{"compound": "the reaction SiI2OC(CH3)(CHC(CH3)(O))* → acac* + SiI2* on Si-terminated MnP-type RhSi(011) (axes b < a < c)", "system": "acac: acetylacetonate", "method": "optB88-vdW//rev-vdW-DF2", "remark": "the same calculation in rev-vdW-DF2 missed its lab check", "energy barrier for the surface reaction from the adsorbed initial state [eV]": 1.26}
{"compound": "amorphous In-Ga-O with In:Ga = 3:1", "system": "O atom (bonded to 2 In and 1 Ga; 3.29 Å from the defect) at an O vacancy (charge 0; the missing O was bonded to 1 In and 2 Ga; nearest metals Ga at 2.0 Å, In at 2.0 Å, Ga at 2.7 Å, Ga at 3.2 Å and In at 3.5 Å)", "method": "HSE06 on r2SCAN geometries", "remark": "such values missed their lab check; a learned potential made the glass", "nuclear quadrupole coupling constant C_Q of ¹⁷O [MHz]": 6.43}
{"compound": "amorphous multicomponent oxide with In, Ga and Zn cations in a mole ratio of 1:3:6", "system": "O atom (bonded to 2 Ga and 1 Zn; to 2 Ga and 2 Zn without the defect; 2.53 Å from the defect) at an O vacancy holding two H (charge 0; as two H on metals; the missing O was bonded to 1 In, 1 Ga and 2 Zn; nearest metals Ga at 1.8 Å, Zn at 1.8 Å, Zn at 2.5 Å, In at 2.9 Å and Zn at 3.5 Å)", "method": "DFT (r2SCAN)", "remark": "such values missed their lab check; a learned potential made the glass; includes a lasting rearrangement of the glass", "nuclear quadrupole coupling constant C_Q of ¹⁷O [MHz]": 4.58, "electric field gradient asymmetry parameter": 0.70}
{"compound": "clean Co(0001)", "system": "Mo atom (in ClMoO2; bonded to 2 O and Cl, and to 2 Co of the surface) of reacted MoO2Cl2 (split into ClMoO2 (on Co) and Cl (on Co)), θ = 1.19 nm⁻²", "method": "RPBE ΔSCF on r2SCAN+rVV10 geometries", "remark": "its lab check passed, but had no case like this; its calibration, in a metal, may not carry over; other products may be lower; less sure for a transition metal in a compound", "binding energy Eb of the molybdenum 3d5/2 level with respect to the Fermi energy after calibration to one experimental line [eV]": 229.10}
{"compound": "reaction Rh(CH3C(O)CHC(CH2)O)(cod)* → Rh(cod)* + CH3C(O)CHC(CH2)O* on Rh(211)", "system": "cod: 1,5-cyclooctadiene", "method": "harmonic transition-state theory on optB88-vdW//rev-vdW-DF2", "remark": "the same calculation in rev-vdW-DF2 missed its lab check on barriers", "log10 of the rate constant of the forward reaction in s⁻¹ at 200 °C": 5.6, "log10 of the rate constant of the forward reaction in s⁻¹ at 300 °C": 6.9, "log10 of the rate constant of the forward reaction in s⁻¹ at 400 °C": 7.8, "log₁₀(k_−1/s⁻¹), reverse step, per site with θ = 1 for each reacting adsorbate, T = 300 °C": 2.0}
{"compound": "amorphous In-Zn oxide (In:Zn = 1:2)", "system": "In atom (bonded to 5 O at 2.11 to 2.25 Å), defect-free, quenched sample 1", "method": "r2SCAN with semicore states", "remark": "such values missed their lab check, which had only other elements; a learned potential made the glass", "¹¹⁵In NMR quadrupolar coupling parameter C_Q [MHz]": 287}
{"compound": "Al₃Sc", "space_group": "Pm-3m", "system": "substitutional Hf on the Al site at a superlattice intrinsic stacking fault on the (111) plane, one half-crystal displaced by 1/3[-1-12] relative to the other", "method": "DFT (r2SCAN)", "Bader charge on Hf at the site closest to the fault plane [e]": 0.37, "nearest-neighbor distance of Hf on the site nearest the fault plane [Å]": 2.842, "Bader charge on Hf in the bulk-like region far from the fault [e]": 0.38, "distance between Hf and its closest neighboring atom, far from the fault [Å]": 2.88, "relaxation volume at a bulk-like site far from the fault plane [Å³]": 11.6}
{"compound": "aqueous [Ru(OH)4(H2O)2]⁻", "system": "octahedral, doublet", "method": "B3LYP-D4/C-PCM with no outer waters", "length of the shortest Ru–OH bond [Å]": 1.974, "greatest ruthenium–oxygen distance to coordinated OH⁻ [Å]": 2.051, "Ru–O distance to the aqua ligand [Å]": 2.202}
{"compound": "gas-phase reaction ReCp(CO)2(thf) → ReCp(CO)2 + THF", "system": "thf: tetrahydrofuran", "method": "a collision-limit estimate on r2SCAN-D4//PBE0-D3(BJ)", "remark": "not checked against measurements", "log10 of the upper limit to the high-pressure-limit rate constant (s⁻¹) at 200 °C": 4.9, "log10 of the upper limit to the high-pressure-limit rate constant (s⁻¹) at 300 °C": 7.4, "log10 of the upper limit to the high-pressure-limit rate constant (s⁻¹) at 400 °C": 9.1}
{"compound": "SiH₂Br₂* → SiHBr₂* + H* on the Si/Ti-terminated C54-TiSi₂(131) surface (lattice parameters a < b < c)", "method": "harmonic transition-state theory on r2SCAN+rVV10//rev-vdW-DF2", "remark": "the same calculation in rev-vdW-DF2 missed its lab check on barriers; the barrier may be too low, as DFT didn't follow the whole path; it probably has a faster way to split", "log₁₀(k_−1/s⁻¹), reverse step, per site with θ = 1 for each reacting adsorbate, T = 300 °C": 5.6, "log10 of the reactive uptake coefficient per gas-surface collision at T = 300 °C": 0.0}
{"compound": "amorphous SiO2 with 4.1 OH per nm², carrying the product of O-H* + MoCp2H2 → O-MoH(C5H5)2* + H2", "system": "reaction MoH(C5H5)2* + H2 → MoH2(C5H5)2* + H* (with that H on an atom that held the fragment), at a gas pressure of 10 Pa, in a 1.45 nm² simulation cell", "method": "transition-state theory on optB88-vdW//r2SCAN+rVV10", "remark": "not checked against measurements; a by-product's leaving isn't counted; a product has no bond to the surface, and might desorb; an approximate top, which may be no true saddle; one patch of a glass that a learned potential made; other bonds change too; the precursor's own reaction is doubtful; the product can fall back, so it assumes a further step that takes 1 s; the slab has a lower form", "log10 of the site-normalized net reaction rate in s⁻¹ at 150 °C, with competing channels neglected": -10.5, "log10 of the site-normalized net reaction rate in s⁻¹ at 250 °C, with competing channels neglected": -10.4, "log10 of the site-normalized net reaction rate in s⁻¹ at 350 °C, with competing channels neglected": -10.5, "log10 of the site-normalized net reaction rate in s⁻¹ at 450 °C, with competing channels neglected": -10.5}
{"compound": "monoclinic ZrO₂(-111), hydroxylated (4.5 bridging OH per nm²)", "system": "reaction Ru(tmm)(CO)3 → Ru(tmm)(CO)2* + CO (Ru(tmm)(CO)3 = tricarbonyl(trimethylenemethane)ruthenium) at a full inhibitor layer of butanethiol (bound by BuSH + OH* → C4H9S* + H2O; 3.0 per nm²), less one molecule per cell,, at a gas pressure of 10 Pa, in a 1.33 nm² simulation cell", "method": "transition-state theory on HSE06-D3(BJ)//r2SCAN+rVV10", "remark": "not checked against measurements; from a constrained structure, not a true saddle; other bonds change too; the constraint may raise the top; with estimated vibrations", "log10 of the site-normalized net reaction rate in s⁻¹ at 150 °C, with competing channels neglected": -11.7, "log10 of the site-normalized net reaction rate in s⁻¹ at 250 °C, with competing channels neglected": -9.6, "log10 of the site-normalized net reaction rate in s⁻¹ at 350 °C, with competing channels neglected": -8.2}